DFT results

Ta5B6(010)/GdNbO4(110) interface / r²SCAN+rVV10 / closest atomic contact across the interface: 1.40 angstrom
Ir(100)/NiO(100) interface / r²SCAN+rVV10 / closest atomic contact across the interface: 2.13 angstrom / interface dipole barrier: 1.53 eV
Co2MnSi(110)/YScO3(100) interface / r²SCAN+rVV10 / closest atomic contact across the interface: 1.90 angstrom / interface dipole barrier: 1.21 eV
TaRu(101)/KPrS2(10-14) interface / r²SCAN+rVV10 / closest atomic contact across the interface: 2.40 angstrom / interface dipole barrier: 2.18 eV
TaSb2(001)/PbTi3O7(100) interface / r²SCAN+rVV10 / closest atomic contact across the interface: 1.93 angstrom / interface dipole barrier: 0.90 eV
BaAg2(011)/cubic CdS(110) interface / r²SCAN+rVV10 / closest atomic contact across the interface: 2.70 angstrom / interface dipole barrier: -2.63 eV
PtTe2(0001)/BaSe3(101) interface / r²SCAN+rVV10 / closest atomic contact across the interface: 3.11 angstrom / interface dipole barrier: 0.46 eV
AuSn(10-10)/SrIn2P2(0001) interface / r²SCAN+rVV10 / closest atomic contact across the interface: 2.75 angstrom / interface dipole barrier: -0.21 eV